Simulation summary

Compound & Case & Functional & Adsorption selectivity S_ads \\
\hline
SiO₂ with ATO topology at 402 K and 4 bar & 20% Xe, balance Kr & VASP (PBE-TS) & 9.11 \\